First-principles data

Calculations on LaCu4Si3 [P4/mmm, no. 123] with r2SCAN yield a field gradient Vzz (La) of 4.09 ×10²¹ V/m², a field gradient's asymmetry (La) of 0.00, a quadrupole coupling size (La) of 20.4 MHz, a highest NQR line (La) of 4.36 MHz, a field gradient Vzz (Cu) of 1.97 ×10²¹ V/m² and a field gradient's asymmetry (Cu) of 0.72. With r²SCAN+rVV10, we obtain for K2HgZrI6 [R3, no. 146] a field gradient Vzz (Zr) of 0.41 ×10²¹ V/m², a field gradient's asymmetry (Zr) of 0.00, a quadrupole coupling size (Zr) of 1.74 MHz and a highest NQR line (Zr) of 0.522 MHz. Calculations on BaNiZn [Pnma, no. 62] with r2SCAN yield a field gradient Vzz (Ba) of -6.24 ×10²¹ V/m², a field gradient's asymmetry (Ba) of 0.64, a quadrupole coupling size (Ba) of 35.6 MHz, a highest NQR line (Ba) of 19.0 MHz, a field gradient Vzz (Ni) of 4.50 ×10²¹ V/m² and a field gradient's asymmetry (Ni) of 0.30. Calculations on La3ZnN [P4/mbm] with r²SCAN+rVV10 yield a field gradient Vzz (Zn) of -0.76 ×10²¹ V/m², a field gradient's asymmetry (Zn) of 0.64, a quadrupole coupling size (Zn) of 2.24 MHz, a highest NQR line (Zn) of 0.628 MHz, a field gradient Vzz (N) of 0.33 ×10²¹ V/m² and a field gradient's asymmetry (N) of 0.00. With r2SCAN, we obtain for Sc12HfIn3 [P4/mmm] a field gradient Vzz (Hf) of -4.03 ×10²¹ V/m², a field gradient's asymmetry (Hf) of 0.00, a quadrupole coupling size (Hf) of 328 MHz and a highest NQR line (Hf) of 70.3 MHz. Calculations on V2WPd [Cmmm, no. 65] with r2SCAN yield a field gradient Vzz (Pd) of -6.89 ×10²¹ V/m², a field gradient's asymmetry (Pd) of 0.59, a quadrupole coupling size (Pd) of 110 MHz and a highest NQR line (Pd) of 31.2 MHz. With r²SCAN+rVV10, we obtain for Na3Bi2MnSe6 [P-1, no. 2] a field gradient Vzz (Bi) of 6.76 ×10²¹ V/m², a field gradient's asymmetry (Bi) of 0.25, a quadrupole coupling size (Bi) of 69.0 MHz, a highest NQR line (Bi) of 11.4 MHz, a field gradient Vzz (Mn) of -1.43 ×10²¹ V/m² and a field gradient's asymmetry (Mn) of 0.14. With r2SCAN, we obtain for RaThN2 [P63/mmc, no. 194] a field gradient Vzz (Ra) of -66.3 ×10²¹ V/m², a field gradient's asymmetry (Ra) of 0.00, a field gradient Vzz (Th) of 43.7 ×10²¹ V/m², a field gradient's asymmetry (Th) of 0.00, a quadrupole coupling size (Th) of 3288 MHz and a highest NQR line (Th) of 986 MHz.